{"compound": "Mg₄Se₃O", "space_group": "Pm-3m, No. 221", "method": "DFT-HSE06", "absorption edge at α = 10 μm⁻¹ [eV]": 4.309, "reflectivity R(λ = 589 nm) [%]": 16.38, "RI at 589 nm": 2.360, "k (589 nm)": 0.000, "RI at 193 nm": 3.437, "k (193 nm)": 1.367}
{"compound": "Sn2Ge3STe4", "space_group": "Cm", "method": "SOGGA", "absorption edge at α = 10 μm⁻¹ [eV]": 0.942, "reflectivity R(λ = 589 nm) [%]": 62.43, "RI at 589 nm": 4.240, "k (589 nm)": 4.205, "RI at 193 nm": 1.124, "k (193 nm)": 1.943}
{"compound": "Mg₃V₂O₈", "space_group": "R-3m, No. 166", "method": "MN12-SX", "absorption edge at α = 10 μm⁻¹ [eV]": 5.376, "reflectivity R(λ = 589 nm) [%]": 11.04, "RI at 589 nm": 1.996, "k (589 nm)": 0.000, "RI at 193 nm": 2.117, "k (193 nm)": 1.021}
{"compound": "Mg₂TeSO₈", "space_group": "P-4m2, No. 115", "method": "DFT-PBEsol", "absorption edge at α = 10 μm⁻¹ [eV]": 4.295, "reflectivity R(λ = 589 nm) [%]": 4.167, "RI at 589 nm": 1.513, "k (589 nm)": 0.000, "RI at 193 nm": 1.638, "k (193 nm)": 0.020}
{"compound": "Ag₂GeS₃", "space_group": "Cmc2₁, No. 36", "method": "SCAN", "absorption edge at α = 10 μm⁻¹ [eV]": 1.938, "reflectivity R(λ = 589 nm) [%]": 25.07, "RI at 589 nm": 2.876, "k (589 nm)": 0.574, "RI at 193 nm": 2.111, "k (193 nm)": 1.508}
{"compound": "ZnAg2SiS4", "space_group": "Fmm2", "method": "DFT-PBEsol", "absorption edge at α = 10 μm⁻¹ [eV]": 2.867, "reflectivity R(λ = 589 nm) [%]": 24.67, "RI at 589 nm": 2.967, "k (589 nm)": 0.128, "RI at 193 nm": 2.470, "k (193 nm)": 1.873}
{"compound": "ordered Lu₂Sn₀.₅Ge₁.₅O₇", "space_group": "R-3m, No. 166", "method": "DFT-PBEsol", "absorption edge at α = 10 μm⁻¹ [eV]": 4.680, "reflectivity R(λ = 589 nm) [%]": 14.04, "RI at 589 nm": 2.198, "k (589 nm)": 0.000, "RI at 193 nm": 2.912, "k (193 nm)": 0.813}
{"compound": "HfTi2GeO8", "space_group": "Cmmm", "method": "PBEsol0", "absorption edge at α = 10 μm⁻¹ [eV]": 5.270, "reflectivity R(λ = 589 nm) [%]": 13.77, "RI at 589 nm": 2.180, "k (589 nm)": 0.000, "RI at 193 nm": 2.236, "k (193 nm)": 1.500}
{"compound": "ordered Sc₀.₂₅Ga₀.₇₅N", "space_group": "P-43m, No. 215", "method": "DFT-r2SCAN", "absorption edge at α = 10 μm⁻¹ [eV]": 3.861, "reflectivity R(λ = 589 nm) [%]": 18.86, "RI at 589 nm": 2.535, "k (589 nm)": 0.000, "RI at 193 nm": 2.722, "k (193 nm)": 2.050}
{"compound": "Ca₄GeS₅", "space_group": "I4, No. 79", "method": "DFT-PBEsol", "absorption edge at α = 10 μm⁻¹ [eV]": 2.227, "reflectivity R(λ = 589 nm) [%]": 29.25, "RI at 589 nm": 3.355, "k (589 nm)": 0.052, "RI at 193 nm": 1.867, "k (193 nm)": 1.616}
{"compound": "Ba4SnS5", "space_group": "I4/m", "method": "DFT-HSE06", "absorption edge at α = 10 μm⁻¹ [eV]": 2.252, "RI at 589 nm": 2.946, "RI at 193 nm": 2.047, "k (193 nm)": 1.011}
{"compound": "SnGe2Si5", "space_group": "I-42m", "method": "DFT-HSE06", "absorption edge at α = 10 μm⁻¹ [eV]": 2.700, "reflectivity R(λ = 589 nm) [%]": 35.22, "RI at 589 nm": 3.919, "k (589 nm)": 0.030, "RI at 193 nm": 1.211, "k (193 nm)": 2.863}
{"compound": "Ca₉Te₂SeC₉", "space_group": "P-62m, No. 189", "method": "MGGAC", "absorption edge at α = 10 μm⁻¹ [eV]": 2.481, "reflectivity R(λ = 589 nm) [%]": 21.01, "RI at 589 nm": 2.692, "k (589 nm)": 0.003, "RI at 193 nm": 2.242, "k (193 nm)": 1.253}
{"compound": "CsHg₂TlTe₄", "space_group": "I222, No. 23", "method": "mTASK", "absorption edge at α = 10 μm⁻¹ [eV]": 2.190, "reflectivity R(λ = 589 nm) [%]": 28.81, "RI at 589 nm": 3.304, "k (589 nm)": 0.203, "RI at 193 nm": 1.851, "k (193 nm)": 1.023}
{"compound": "CdHfO3", "space_group": "R-3", "method": "DFT-r2SCAN", "absorption edge at α = 10 μm⁻¹ [eV]": 4.606, "reflectivity R(λ = 589 nm) [%]": 12.48, "RI at 589 nm": 2.093, "k (589 nm)": 0.000, "RI at 193 nm": 2.791, "k (193 nm)": 0.912}
{"compound": "BaTiAs2O8", "space_group": "P-3", "method": "HSE12s", "absorption edge at α = 10 μm⁻¹ [eV]": 5.315, "reflectivity R(λ = 589 nm) [%]": 9.049, "RI at 589 nm": 1.861, "k (589 nm)": 0.000, "RI at 193 nm": 1.814, "k (193 nm)": 0.570}
{"compound": "Mg₂NH", "space_group": "Fd-3m, No. 227", "method": "DFT-r2SCAN", "absorption edge at α = 10 μm⁻¹ [eV]": 3.458, "reflectivity R(λ = 589 nm) [%]": 17.06, "RI at 589 nm": 2.404, "k (589 nm)": 0.085, "RI at 193 nm": 1.852, "k (193 nm)": 1.485}
{"compound": "SrScAgTe₂Se", "space_group": "Cmc2₁, No. 36", "method": "r²SCANh", "absorption edge at α = 10 μm⁻¹ [eV]": 2.313, "reflectivity R(λ = 589 nm) [%]": 30.01, "RI at 589 nm": 3.405, "k (589 nm)": 0.239, "RI at 193 nm": 1.862, "k (193 nm)": 1.931}
{"compound": "CdAl4As4S", "space_group": "Cm", "method": "DFT-HSE06", "absorption edge at α = 10 μm⁻¹ [eV]": 3.546, "reflectivity R(λ = 589 nm) [%]": 24.42, "RI at 589 nm": 2.954, "k (589 nm)": 0.000, "RI at 193 nm": 1.864, "k (193 nm)": 2.611}
{"compound": "PbMgSnSe₃", "space_group": "C2, No. 5", "method": "mTASK", "absorption edge at α = 10 μm⁻¹ [eV]": 2.144, "reflectivity R(λ = 589 nm) [%]": 35.57, "RI at 589 nm": 3.908, "k (589 nm)": 0.417, "RI at 193 nm": 1.251, "k (193 nm)": 1.581}
{"compound": "ordered FeSi₀.₅Ge₃.₅As₁.₅P₂.₅", "space_group": "P1, No. 1", "method": "DFT-r2SCAN", "absorption edge at α = 10 μm⁻¹ [eV]": 1.790, "reflectivity R(λ = 589 nm) [%]": 47.48, "RI at 589 nm": 5.243, "k (589 nm)": 0.976, "RI at 193 nm": 1.436, "k (193 nm)": 3.012}
{"compound": "YLuO₃", "space_group": "Pnma, No. 62", "method": "DFT-HSE06", "absorption edge at α = 10 μm⁻¹ [eV]": 6.957, "reflectivity R(λ = 589 nm) [%]": 11.62, "RI at 589 nm": 2.034, "k (589 nm)": 0.000, "RI at 193 nm": 2.603, "k (193 nm)": 0.017}
{"compound": "Sr₂BiNbO₆", "space_group": "R3, No. 146", "method": "DFT-r2SCAN", "absorption edge at α = 10 μm⁻¹ [eV]": 3.413, "reflectivity R(λ = 589 nm) [%]": 16.48, "RI at 589 nm": 2.367, "k (589 nm)": 0.000, "RI at 193 nm": 1.993, "k (193 nm)": 1.203}
{"compound": "zinc-blende GaN", "space_group": "F-43m", "method": "DFT-PBEsol", "absorption edge at α = 10 μm⁻¹ [eV]": 3.506, "reflectivity R(λ = 589 nm) [%]": 19.00, "RI at 589 nm": 2.523, "k (589 nm)": 0.219, "RI at 193 nm": 2.837, "k (193 nm)": 1.335, "observed": "refractive index = 2.3 (zinc blende, infrared)"}
{"compound": "CaAgAuSiS4", "space_group": "C2", "method": "r²SCAN0", "absorption edge at α = 10 μm⁻¹ [eV]": 4.389, "reflectivity R(λ = 589 nm) [%]": 16.45, "RI at 589 nm": 2.364, "k (589 nm)": 0.000, "RI at 193 nm": 2.754, "k (193 nm)": 1.592}
{"compound": "B₄As₃P", "space_group": "P-43m, No. 215", "method": "DFT-HSE06", "absorption edge at α = 10 μm⁻¹ [eV]": 4.223, "reflectivity R(λ = 589 nm) [%]": 24.71, "RI at 589 nm": 2.977, "k (589 nm)": 0.003, "RI at 193 nm": 5.158, "k (193 nm)": 2.136}
{"compound": "ordered CdHf₀.₅Ti₀.₅O₃", "space_group": "R3, No. 146", "method": "DSH", "absorption edge at α = 10 μm⁻¹ [eV]": 5.679, "reflectivity R(λ = 589 nm) [%]": 11.64, "RI at 589 nm": 2.036, "k (589 nm)": 0.000, "RI at 193 nm": 2.497, "k (193 nm)": 1.173}
{"compound": "Ba₂CuAg₃O₄", "space_group": "C2/m, No. 12", "method": "DFT-HSE06", "absorption edge at α = 10 μm⁻¹ [eV]": 3.591, "reflectivity R(λ = 589 nm) [%]": 15.63, "RI at 589 nm": 2.308, "k (589 nm)": 0.000, "RI at 193 nm": 1.858, "k (193 nm)": 1.381}
{"compound": "Cu₂ZnGeSe₄", "space_group": "Fmm2, No. 42", "method": "DFT-HSE06", "absorption edge at α = 10 μm⁻¹ [eV]": 1.949, "reflectivity R(λ = 589 nm) [%]": 27.94, "RI at 589 nm": 3.084, "k (589 nm)": 0.663, "RI at 193 nm": 2.405, "k (193 nm)": 1.724}
{"compound": "tetragonal SiS₂", "space_group": "I-42d, No. 122", "system": "Ru_Si defect, 1 out of 8", "method": "DFT-r2SCAN", "absorption edge at α = 10 μm⁻¹ [eV]": 2.290, "reflectivity R(λ = 589 nm) [%]": 23.86, "RI at 589 nm": 2.899, "k (589 nm)": 0.162, "RI at 193 nm": 2.534, "k (193 nm)": 1.685}
{"compound": "CoRhAs₂S₂", "space_group": "P2₁, No. 4", "method": "revTPSS", "absorption edge at α = 10 μm⁻¹ [eV]": 1.460, "reflectivity R(λ = 589 nm) [%]": 52.27, "RI at 589 nm": 5.183, "k (589 nm)": 2.283, "RI at 193 nm": 1.314, "k (193 nm)": 2.037}
{"compound": "In₂Ga₃BAs₆", "space_group": "Pm, No. 6", "method": "MS2", "absorption edge at α = 10 μm⁻¹ [eV]": 1.886, "reflectivity R(λ = 589 nm) [%]": 39.21, "RI at 589 nm": 4.188, "k (589 nm)": 0.801, "RI at 193 nm": 1.275, "k (193 nm)": 2.596}